{"formula": "an O vacancy near the interface of HfO2/SiO2 on Si0.75Ge0.25(001) strained to Si", "case": "2.5 Å into the amorphous SiO2 from interface 1, the upper (001) face of Si0.75Ge0.25 against SiO2, at a site bonded to 2 Si", "xc": "HSE06", "remark": "one site in one model; one charge is only metastable; this method missed its lab check", "+1/0 CTL relative to the Si0.75Ge0.25 VBM [eV]": -2.29, "energy from the +1/0 defect transition level up to the Si0.75Ge0.25 CBM [eV]": 3.21, "Fermi level above the amorphous SiO2 VBM at which charge states +1 and 0 have equal formation energy [eV]": 1.74, "energy from the +1/0 transition level up to the amorphous SiO2 CBM [eV]": 5.73, "Fermi level above the amorphous HfO2 VBM at which charge states +1 and 0 have equal formation energy [eV]": 1.16, "energy from the +1/0 transition level up to the amorphous HfO2 CBM [eV]": 4.39}
{"formula": "silicon vacancy near the interface between SiO2 and Si0.75Ge0.25(110) strained to the Si lattice", "case": "6.5 Å into the Si0.75Ge0.25 from interface 2, at a site bonded to 2 Ge + 2 Si", "xc": "TASK", "remark": "one site in one model; one charge is only metastable; the same calculation in HSE06 missed its lab check", "+2/+1 CTL relative to the Si0.75Ge0.25 VBM [eV]": -0.59, "+1/0 CTL relative to the Si0.75Ge0.25 VBM [eV]": -0.43}